{"formula": "AlLaNb2O8", "sg": "#5", "xc": "SevenNet-l3i5 (machine-learned potential)", "formation enthalpy [eV atom⁻¹]": -2.76}
{"formula": "ordered Ba0.5Sr0.5Zr0.5Ti0.5O3", "sg": "#47", "xc": "r²SCAN", "formation enthalpy [eV atom⁻¹]": -3.53}
{"formula": "ReS2Se2Ta", "sg": "#156", "xc": "r²SCAN+rVV10", "remark": "doubtful: it includes the strain energy of another functional's geometry", "formation enthalpy [eV atom⁻¹]": -0.69}
{"formula": "ordered Si0.5Sn0.5", "sg": "#221", "xc": "GGA-PBEsol", "formation enthalpy [eV atom⁻¹]": 0.38}
{"formula": "Cu2IrTi", "sg": "#216", "xc": "SevenNet-0 (machine-learned potential)", "formation enthalpy [eV atom⁻¹]": -0.35}
{"formula": "Al2AsSb", "sg": "R3m", "xc": "revPBE+D3(BJ)", "formation enthalpy [eV atom⁻¹]": -0.17}
{"formula": "MoNbS3Se", "sg": "#156", "xc": "PBE+D3(BJ)", "formation enthalpy [eV atom⁻¹]": -0.99}
{"formula": "wurtzite zinc telluride", "xc": "GGA-PBE", "formation enthalpy [eV atom⁻¹]": -0.46, "experiment": "ZnTe (zincblende (B3), F-43m): formation enthalpy -120 kJ/mol, or -0.624 eV/atom (298 K)"}
{"formula": "Co6PbSb", "sg": "P4/mmm", "xc": "GGA-PBE", "remark": "doubtful", "formation enthalpy [eV atom⁻¹]": 0.35}
{"formula": "MoO9W2", "sg": "#65", "xc": "AM05", "remark": "doubtful: it includes the strain energy of another functional's geometry", "formation enthalpy [eV atom⁻¹]": -2.00}
{"formula": "O4TaW", "sg": "#65", "xc": "DFT-LDA", "remark": "doubtful: it includes the strain energy of another functional's geometry", "formation enthalpy [eV atom⁻¹]": -2.58}
{"formula": "BCFeTm", "sg": "#76", "xc": "GGA-PBE", "formation enthalpy [eV atom⁻¹]": -0.27}